Calculated properties

Crystal, Space group, System, Functional, Remark, Result
amorphous Si3N4 with surface densities of 4.3 NH2 and 4.3 NH per nm², -, "reaction N-[C3H7Cl2Si]* + MoCl5 → N-MoCl4* + [C3H7Cl2Si]Cl at a full inhibitor layer of trichloro(propyl)silane (bound by Si(nPr)Cl3 + H* → SiC3H7Cl2* + HCl; 2.6 per nm²), 1.16 nm² cell", rev-vdW-DF2//r2SCAN+rVV10, "not checked against measurements; from a constrained structure, not a true saddle; its edge-sharing tetrahedra may be unusually reactive; one patch of a glass that a learned potential made; the slab has a lower form", transition-state energy (relative to the separated reactants) 3.05 eV; activation barrier (from the adsorbed state) 3.72 eV
F solute at the Σ5(310)[001] STGB in bcc Mo, -, one solute atom per 0.78 nm², DFT (r2SCAN), only its sign was checked against measurements, Rice-Wang change in the work of separation per solute atom (negative if embrittling) (solute at its most stable site on either fracture surface) -3.34 eV; change in the work of separation per area (solute at its most stable site on either fracture surface) -0.68 J/m²
layer of Ni adatoms on the Ni/Si-terminated (111) surface of NiSi, -, 1.16 nm² cell, r2SCAN+rVV10//rev-vdW-DF2, "not checked against measurements; the surface itself rearranges; at best metastable in rev-vdW-DF2; lies above a mixture of thinner and denser layers in rev-vdW-DF2; may be far too high, as forms that rebuild the surface were set aside", "mean formation energy per adsorbate (15.5 per nm², against Ni(s)) 0.04 eV"
electron-induced loss of a singly charged iodine cation from gas-phase RuI2(CO)2 leaving neutral RuI(CO)2 and 2 free electrons, -, -, CCSD(T)//ωB97X-D3(BJ), "not checked against measurements; includes a large, rough spin-orbit shift", thermochemical threshold energy at 0 K 12.35 eV
diamond cubic Si, Fd-3m, "interstitial C next to interstitial F, charge 0, Cs symmetry, local vibrational mode: the 2nd highest of 3", RPBE at r2SCAN's lattice, -, "harmonic wavenumber (64-site cell, one k-point) 837 cm-1"
the gas-phase ion-pair formation e⁻ + SnH2(NH2)2 → SnH2(NH2)⁺ + NH2⁻ + e⁻, -, -, CCSD(T)//ωB97X-D3(BJ), not checked against measurements, thermochemical threshold energy at 0 K 9.37 eV
a-MoO3 surface (4.1 OH nm⁻²) representing the native oxide of molybdenum, -, "reaction O-H* + Hf(NMe2)4 → O-Hf(NMe2)3* + HNMe2 (Hf(NMe2)4 = tetrakis(dimethylamido)hafnium) at a full inhibitor layer of ethanol (bound by EtOH + OH* → C2H5O* + H2O; 3.4 per nm²), less one molecule per cell,, 1.46 nm² cell", r2SCAN+rVV10, "not checked against measurements; a structure isn't fully relaxed; from a constrained structure, not a true saddle; may be too low, as electrons probably enter the slab's coarsely sampled conduction band; one patch of a glass that a learned potential made; the true top may be higher", transition-state energy (relative to the separated reactants) -2.13 eV; activation barrier (from the adsorbed state) 0.09 eV
Ag, Fm-3m, "free-standing 0.24 nm thick (111) film, 1 atomic layer, 300 K, current along [1-21]", RPBE on rescaled r2SCAN geometries, not checked against measurements, ballistic conductance per width (Fermi level shifted by -0.2 eV) 2.75 G₀/nm; ballistic conductance per width (Fermi level shifted by -0.1 eV) 2.79 G₀/nm; ballistic conductance per width (Fermi level shifted by +0.1 eV) 2.87 G₀/nm; ballistic conductance per width (Fermi level shifted by +0.2 eV) 2.90 G₀/nm